First-principles data

[r²SCAN+rVV10] noncentrosymmetric orthorhombic Pca2₁ polymorph of HfO2, biaxial strain -3% in the (011) film plane, domain-wall-free polarization switching through the t-phase: volume per cation site (at the transition state) = 32.23 Å³, computed band gap (at the transition state) = 5.2 eV